formula & case & theory & remark & ground-state QTAIM charge of C [e] & Bader charge on C in the core-hole state, including the charge of the hole [e] & Bader electrons gained by the adsorbate upon core-hole creation (overestimates the charge transfer) \\
\hline
dehydrated a-SiO2 surface carrying free OH groups (1.4 per nm²) alongside strained, exposed Si atoms & C atom (bonded to 2 H, O and C) of intact adsorbed BuOH, coverage 0.69 per nm² & r2SCAN on r2SCAN+rVV10 geometries & one small patch, and a learned potential made the glass; the surface is metastable, as it has a lower form & 0.38 & -0.58 & 0.12 \\